Calculated properties

Crystal & Case & Theory & Density of states within about 0.2 eV of the Fermi level [states/eV per atom] \\
\hline
cubic ZrN & (110) facet, 9.7 Å thick film & WC & 0.343 \\